1. bare (0001) face of ruthenium, reaction [C6H15O3Si]* + HfCl4 → Cl* + [C6H15O3Si]HfCl3* at a full inhibitor layer of trimethoxy(propyl)silane (bound by Si(nPr)(OMe)3 → SiC6H15O3* + ½ H2; 1.9 per nm²), surface cell area 1.57 nm²: r2SCAN+rVV10 (remark: not checked against measurements; other bonds change too) reaction energy from the separated reactants to the adsorbed products -1.21 eV
2. amorphous Al2O3 with 7.2 OH per nm², reaction OH* + EtSH → SEt* + H2O (EtSH = ethanethiol), 1.11 nm² cell: HSE06-D3(BJ)//r2SCAN+rVV10 (remark: not checked against measurements; one patch of a glass that a learned potential made; other bonds change too; the slab has a lower form) reaction energy from the separated reactants to the adsorbed products -0.26 eV, overall energy change of reaction from isolated reactants to isolated products 0.77 eV, desorption energy E_des of the gas-phase product 1.02 eV
3. AlHF2* → AlHF* + F* on W(110): optB88-vdW//rev-vdW-DF2 (remark: this method puts whole depositions too far uphill) reaction energy for separately adsorbed reactants and products 0.39 eV
4. bare (110) face of molybdenum, reaction MoCl5 → MoCl4* + Cl* at a full inhibitor layer of trimethoxy(phenyl)silane (bound by SiPh(OMe)3 → SiC9H13O3* + ½ H2; 1.3 per nm²), surface cell area 1.54 nm²: optB88-vdW//r2SCAN+rVV10 (remark: not checked against measurements; other bonds change too) reaction energy from the separated reactants to the adsorbed products -5.89 eV